DD-RSH-CAM predicts that Au at an interstitial site in cubic scandium(III) oxide (Ia-3) (remark: a lower state may be missing; spin-orbit coupling matters here, and is left out; less sure for a partly filled d or f shell; a charge may not be stable; the host's gap may be too wide; this method missed its lab check) has a transition level above valence band (+4/+3) of 1.23 eV and a transition level below conduction band (+4/+3) of 6.05 eV.

DD-RSH-CAM gives B-site Ba in c-boron monophosphide (remark: not converged with the cell's size; this method missed its lab check) a transition level above valence band (+1/0) of 0.53 eV and a transition level below conduction band (+1/0) of 1.43 eV.

HSE06 predicts that Ge-site Re in ordered GeSe0.75S0.25 (P-1) (an ordered alloy, on the 2i site with 1 S + 2 Se neighbours at a mean 2.53 Å) (remark: spin-orbit coupling matters here, and is left out; less sure for a partly filled d or f shell) has a transition level above valence band (+1/0) of 0.26 eV, a transition level below conduction band (+1/0) of 1.20 eV, a transition level above valence band (0/-1) of 0.65 eV and a transition level below conduction band (0/-1) of 0.82 eV.

r2SCAN gives Pd on In's site in zinc-blende InP (F-43m) (net spin 2 μB at charge +1 and 3 μB at charge 0) (remark: the same atoms are lower as another defect; the spin is unsure; this method missed its lab check) a transition level above valence band (+1/0) of 0.08 eV and a transition level below conduction band (+1/0) of 0.95 eV.

HSE06 + a hydrogenic model with r2SCAN's band mass predicts that Ga-site Be in GaSb (gallium(III) antimonide) (remark: an unsure finite-size correction; spin-orbit coupling matters here, and is left out; not checked against measurements) has a transition level above valence band (0/-1) of 0.02 eV and a transition level below conduction band (0/-1) of 0.86 eV.

HSE06 predicts that Sn-site Re in tetragonal rutile stannic oxide (net spin 2 μB at charge +1 and 3 μB at charge 0) has a transition level above valence band (+1/0) of 2.49 eV and a transition level below conduction band (+1/0) of 0.37 eV.

PBEsol on r2SCAN geometries gives H-free amorphous silicon oxycarbide (9% C) with one extra Y atom (mean over cells' lowest sites) (remark: not checked against measurements; the glass is a bond-switching model; a charge between them is left out, as it didn't stay on the guest) a transition level above valence band (+3/+1) of 1.68 eV.

r2SCAN+rVV10 predicts that Ca_ad on free-standing ML 2H-WSe2 (remark: such values missed their lab check) has a transition level above valence band (+2/+1) of 0.12 eV, a transition level below conduction band (+2/+1) of 1.58 eV, a transition level relative to the vacuum level (+2/+1) of -5.23 eV, a transition level above valence band (+1/0) of 1.25 eV, a transition level below conduction band (+1/0) of 0.46 eV and a transition level relative to the vacuum level (+1/0) of -4.10 eV.